Calculated properties

Task: estimate the result of a mean-field microkinetic model on r²SCAN+rVV10//rev-vdW-DF2 (worse than guessing on published processes) for thermal ALD of Co films on the (0001) surface of Co with CpCo(CO)2 as precursor and CH3CH(CH3)OH as coreactant (doses: 10 Pa for 2 s then 100 Pa for 10 s, with 5 s purges) (remark: this model missed its lab check; the model has no sink for the precursor's carbon, so any that stays limits growth; saturation is unsure, as dense layers rebuild the surface; no growth of Co, with solid C favoured; that may be false, as this functional puts deposition too far uphill).
Answer: net GPC (Co, 100 °C) 0.00 atoms/nm², net GPC (Co, 200 °C) 0.00 atoms/nm², net GPC (Co, 300 °C) 0.00 atoms/nm² and net GPC (Co, 400 °C) 0.00 atoms/nm²

Q: What does a mean-field microkinetic model on optB88-vdW//rev-vdW-DF2 (worse than guessing on published processes) give for thermal ALD of CoSi2 on Co/Si-terminated CoSi2(110) from CoCp(CO)2, then Si2Cl6, then H2 (doses: 10 Pa for 2 s then 100 Pa for 10 s then 100 Pa for 10 s, with 5 s purges) (remark: this model missed its lab check; the precursor already loosens a ligand as it lands; the model has no sink for the precursor's carbon, so any that stays limits growth; self-limited growth, off the film's composition, with solid C favoured)?
A: The net GPC (Co, 200 °C) is 0.60 atoms/nm² and the net GPC (Si, 200 °C) is 0.0060 atoms/nm².